MgB4 (space group Pnma); DFT (r2SCAN); ρ_calc 2.53 g/cm^3; E_compound − E_competing phases -7 meV atom⁻¹; cohesive energy E_c 5.47 eV/atom; vs lab value: density = 2.495 g/cm³ (pycnometry)
Zn4Te3Se (space group P-43m); r2SCAN+rVV10; ρ_calc 5.62 g/cm^3; E_compound − E_competing phases 17 meV atom⁻¹; cohesive energy E_c 2.69 eV/atom
Zr3TeSe (space group I4mm); r2SCAN+rVV10; ρ_calc 6.81 g/cm^3; E_compound − E_competing phases 65 meV atom⁻¹; cohesive energy E_c 5.67 eV/atom; D(E_F) 0.37 per eV per atom
Be2TiN2 (space group P-3m1), spin-restricted; DFT (r2SCAN); ρ_calc 4.11 g/cm^3; cohesive energy E_c 5.60 eV/atom; D(E_F) 0.215 per eV per atom